Simulation summary

compound & symmetry & system & method & remark & result \\
\hline
FeCoPtNi & P2/m, No. 10 & - & EAM (force field) & - & shear modulus (VRH average) 49.27 GPa; E$_{VRH}$ 135.9 GPa; ν$_H$ 0.379; isotropic aggregate V$_P$ 4.376 km s⁻¹; polycrystalline transverse sound velocity 1.931 km s⁻¹; θ$_D$^el 286.8 K \\
SnPb$_{14}$Si & R3m, No. 160 & - & PET-MAD-S 1.6 (machine-learned potential) & - & shear modulus (VRH average) 11.82 GPa; E$_{VRH}$ 31.66 GPa; single-crystal elastic constant C11 50.99 GPa; single-crystal elastic constant C12 25.02 GPa; single-crystal elastic constant C13 22.06 GPa; single-crystal elastic constant C33 54.61 GPa \\
Ti$_3$Ir$_2$NiAl$_2$Si & Amm2, No. 38 & - & SevenNet-l3i5 (machine-learned potential) & - & shear modulus (VRH average) 53.45 GPa; E$_{VRH}$ 146.4 GPa; ν$_H$ 0.369; isotropic aggregate V$_P$ 5.473 km s⁻¹; polycrystalline transverse sound velocity 2.491 km s⁻¹; θ$_D$^el 344.2 K \\
CdMg$_5$Te$_6$ & P3m1, No. 156 & - & DFT (PBEsol) & - & shear modulus (VRH average) 12.06 GPa; E$_{VRH}$ 32.66 GPa; single-crystal elastic constant C11 57.01 GPa; single-crystal elastic constant C12 29.42 GPa; single-crystal elastic constant C13 25.87 GPa \\
MoTlOF$_2$ & Imma, No. 74 & C2/m ordering & PET-OMat-S (machine-learned potential) & doubtful: it relaxed to a cell whose proportions differ from the given one's by over 8% & shear modulus (VRH average) 38.42 GPa; E$_{VRH}$ 100.6 GPa; highest Γ-point phonon frequency of the simulation cell 734.1 cm⁻¹; ΔE relative to the P4/mmm configuration -37.09 meV atom⁻¹; ν$_H$ 0.309; isotropic aggregate V$_P$ 4.343 km s⁻¹ \\
Cs$_2$BaCd$_2$Se$_4$ & C2/m, No. 12 & - & DFT (r2SCAN) & - & shear modulus (VRH average) 11.77 GPa; E$_{VRH}$ 29.56 GPa; ν$_H$ 0.256; isotropic aggregate V$_P$ 2.718 km s⁻¹; polycrystalline transverse sound velocity 1.558 km s⁻¹ \\
Si$_3$CO$_8$ & C2, No. 5 & - & SevenNet-0+D3(BJ) (machine-learned potential) & - & shear modulus (VRH average) 19.00 GPa; E$_{VRH}$ 51.01 GPa; ν$_H$ 0.343; isotropic aggregate V$_P$ 6.032 km s⁻¹; polycrystalline transverse sound velocity 2.952 km s⁻¹; θ$_D$^el 407.3 K \\
MgCuAlTe$_3$ & Cm, No. 8 & - & DFT (PBEsol) & - & shear modulus (VRH average) 18.44 GPa; E$_{VRH}$ 49.12 GPa; ν$_H$ 0.332; isotropic aggregate V$_P$ 3.921 km s⁻¹; polycrystalline transverse sound velocity 1.968 km s⁻¹ \\
Al$_2$CS & I$\bar{4}$2d, No. 122 & - & PBEsol+D3 & - & shear modulus (VRH average) 68.70 GPa; E$_{VRH}$ 173.1 GPa; single-crystal elastic constant C11 178.9 GPa; single-crystal elastic constant C12 87.25 GPa; single-crystal elastic constant C13 92.80 GPa \\
Ge$_2$Sn$_2$S$_3$Se & R$\bar{3}$m, No. 166 & - & PET-OMAD-S (machine-learned potential) & - & shear modulus (VRH average) 30.35 GPa; E$_{VRH}$ 78.25 GPa; single-crystal elastic constant C11 97.42 GPa; single-crystal elastic constant C12 29.46 GPa; single-crystal elastic constant C13 53.54 GPa; single-crystal elastic constant C33 93.31 GPa \\
Ti5RuFe4 & P4/mmm & - & SevenNet-0 (machine-learned potential) & - & shear modulus (VRH average) 29.89 GPa; E$_{VRH}$ 84.94 GPa; single-crystal elastic constant C11 273.7 GPa; single-crystal elastic constant C12 137.6 GPa; single-crystal elastic constant C13 139.6 GPa; single-crystal elastic constant C33 237.7 GPa \\
TiMnRh$_2$ & P4/mmm, No. 123 & - & MACE-MPA-0 (machine-learned potential) & not the ground state & shear modulus (VRH average) 56.76 GPa; E$_{VRH}$ 155.0 GPa; single-crystal elastic constant C11 272.2 GPa; single-crystal elastic constant C12 111.2 GPa; single-crystal elastic constant C13 186.6 GPa; single-crystal elastic constant C33 220.4 GPa \\
BeHg3Te4 & I-42m & - & DFT (PBEsol) & - & shear modulus (VRH average) 18.07 GPa; E$_{VRH}$ 47.92 GPa; single-crystal elastic constant C11 61.10 GPa; single-crystal elastic constant C12 38.44 GPa; single-crystal elastic constant C13 38.37 GPa; single-crystal elastic constant C33 60.09 GPa \\
AgMnAuAsTe$_4$ & I$\bar{4}$, No. 82 & - & PET-OMat-S (machine-learned potential) & - & shear modulus (VRH average) 7.01 GPa; E$_{VRH}$ 19.88 GPa; single-crystal elastic constant C11 50.16 GPa; single-crystal elastic constant C12 35.80 GPa; single-crystal elastic constant C13 35.79 GPa; single-crystal elastic constant C33 49.01 GPa \\
Hf$_5$Pd$_2$ & I4/mmm, No. 139 & - & PET-OMat-S (machine-learned potential) & - & shear modulus (VRH average) 45.24 GPa; E$_{VRH}$ 119.1 GPa; single-crystal elastic constant C11 150.8 GPa; single-crystal elastic constant C12 72.66 GPa; single-crystal elastic constant C13 95.84 GPa; single-crystal elastic constant C33 145.0 GPa \\
ScSbRu$_2$O$_6$ & C2/m, No. 12 & - & MACE-MPA-0 (machine-learned potential) & - & shear modulus (VRH average) 54.66 GPa; E$_{VRH}$ 149.4 GPa; ν$_H$ 0.366; isotropic aggregate V$_P$ 6.308 km s⁻¹; polycrystalline transverse sound velocity 2.896 km s⁻¹; θ$_D$^el 426.2 K \\
Cu5Si & P-62m & - & MACE-MPA-0 (machine-learned potential) & - & shear modulus (VRH average) 46.29 GPa; E$_{VRH}$ 125.5 GPa; single-crystal elastic constant C11 202.7 GPa; single-crystal elastic constant C12 127.7 GPa; single-crystal elastic constant C13 99.07 GPa; single-crystal elastic constant C33 246.8 GPa \\
BaCuTiH6 & F-43m & - & PET-OMat-S (machine-learned potential) & - & shear modulus (VRH average) 13.71 GPa; E$_{VRH}$ 37.56 GPa; single-crystal elastic constant C11 52.37 GPa; single-crystal elastic constant C12 46.11 GPa; single-crystal elastic constant C44 32.23 GPa; ν$_H$ 0.370 \\
AuPd$_4$NiSn$_2$ & Amm2, No. 38 & - & SevenNet-0 (machine-learned potential) & - & shear modulus (VRH average) 16.58 GPa; E$_{VRH}$ 47.85 GPa; ν$_H$ 0.443; isotropic aggregate V$_P$ 3.744 km s⁻¹; polycrystalline transverse sound velocity 1.197 km s⁻¹; θ$_D$^el 159.4 K \\
Zr$_4$CrCN$_4$ & Imm2, No. 44 & - & MACE-MPA-0 (machine-learned potential) & - & shear modulus (VRH average) 129.5 GPa; E$_{VRH}$ 327.0 GPa; ν$_H$ 0.262; isotropic aggregate V$_P$ 7.647 km s⁻¹; polycrystalline transverse sound velocity 4.341 km s⁻¹; θ$_D$^el 632.7 K \\
Mg3Nb2Se8 & C2/m & - & SevenNet-l3i5 (machine-learned potential) & - & shear modulus (VRH average) 14.94 GPa; E$_{VRH}$ 40.02 GPa; ν$_H$ 0.340; isotropic aggregate V$_P$ 3.764 km s⁻¹; polycrystalline transverse sound velocity 1.855 km s⁻¹; θ$_D$^el 208.8 K \\
KHf$_2$PbO$_6$ & C2/c, No. 15 & - & MACE-MPA-0 (machine-learned potential) & - & shear modulus (VRH average) 23.53 GPa; E$_{VRH}$ 59.92 GPa; ν$_H$ 0.273; isotropic aggregate V$_P$ 3.426 km s⁻¹; polycrystalline transverse sound velocity 1.914 km s⁻¹; θ$_D$^el 241.7 K \\
Ag$_6$TaNbS$_8$ & P$\bar{4}$m2, No. 115 & - & MACE-MPA-0 (machine-learned potential) & - & shear modulus (VRH average) 10.34 GPa; E$_{VRH}$ 26.60 GPa; single-crystal elastic constant C11 33.87 GPa; single-crystal elastic constant C12 19.43 GPa; single-crystal elastic constant C13 9.17 GPa; single-crystal elastic constant C33 43.75 GPa \\
NbMnGa & P6$_3$/mmc, No. 194 & - & MACE-MPA-0 (machine-learned potential) & - & shear modulus (VRH average) 62.09 GPa; E$_{VRH}$ 162.3 GPa; single-crystal elastic constant C11 237.2 GPa; single-crystal elastic constant C12 104.6 GPa; single-crystal elastic constant C13 86.68 GPa; single-crystal elastic constant C33 232.5 GPa \\
ScGa$_3$C$_3$ & P6$_3$/mmc, No. 194 & - & PET-OMat-S (machine-learned potential) & - & shear modulus (VRH average) 111.4 GPa; E$_{VRH}$ 265.4 GPa; single-crystal elastic constant C11 347.8 GPa; single-crystal elastic constant C12 92.54 GPa; single-crystal elastic constant C13 55.12 GPa; single-crystal elastic constant C33 227.0 GPa \\
CoAl2SO8 & Cmmm & - & SevenNet-l3i5 (machine-learned potential) & - & shear modulus (VRH average) 98.43 GPa; E$_{VRH}$ 244.8 GPa; ν$_H$ 0.244; isotropic aggregate V$_P$ 8.268 km s⁻¹; polycrystalline transverse sound velocity 4.813 km s⁻¹; θ$_D$^el 767.4 K \\
Au6NiBi & P4/mmm & - & PET-OMat-S (machine-learned potential) & - & shear modulus (VRH average) 5.62 GPa; E$_{VRH}$ 16.57 GPa; single-crystal elastic constant C11 126.3 GPa; single-crystal elastic constant C12 110.8 GPa; single-crystal elastic constant C13 98.63 GPa; single-crystal elastic constant C33 123.6 GPa \\
Ir$_2$RhSe$_8$ & P$\bar{1}$, No. 2 & - & PET-OMAD-S (machine-learned potential) & - & shear modulus (VRH average) 54.65 GPa; E$_{VRH}$ 134.4 GPa; ν$_H$ 0.230; isotropic aggregate V$_P$ 4.196 km s⁻¹; polycrystalline transverse sound velocity 2.486 km s⁻¹; θ$_D$^el 306.7 K \\
In$_4$BAs$_4$Sb & R3m, No. 160 & - & MACE-MPA-0 (machine-learned potential) & - & shear modulus (VRH average) 19.12 GPa; E$_{VRH}$ 51.47 GPa; single-crystal elastic constant C11 81.30 GPa; single-crystal elastic constant C12 44.61 GPa; single-crystal elastic constant C13 35.90 GPa; single-crystal elastic constant C33 106.6 GPa \\
Ba$_2$TiPbO$_6$ & P4/mmm, No. 123 & - & MACE-MPA-0 (machine-learned potential) & - & shear modulus (VRH average) 69.61 GPa; E$_{VRH}$ 175.7 GPa; single-crystal elastic constant C11 218.3 GPa; single-crystal elastic constant C12 74.49 GPa; single-crystal elastic constant C13 74.49 GPa; single-crystal elastic constant C33 225.0 GPa \\
Zn$_4$HgS$_4$Te & Cm, No. 8 & - & Stillinger-Weber (force field) & - & shear modulus (VRH average) 27.84 GPa; E$_{VRH}$ 75.22 GPa; ν$_H$ 0.351; isotropic aggregate V$_P$ 4.771 km s⁻¹; polycrystalline transverse sound velocity 2.287 km s⁻¹; θ$_D$^el 271.6 K \\
In7P4Sb3 & R3m & - & MACE-MPA-0 (machine-learned potential) & - & shear modulus (VRH average) 19.17 GPa; E$_{VRH}$ 51.06 GPa; single-crystal elastic constant C11 82.70 GPa; single-crystal elastic constant C12 37.35 GPa; single-crystal elastic constant C13 32.93 GPa; single-crystal elastic constant C33 84.24 GPa \\